Calculated properties

Calculations on YCu₃P (space group I4mm) (on the lattice of YRh3P) with r²SCAN yield a density of states within about 0.2 eV of the Fermi energy of 0.350 states/eV per atom.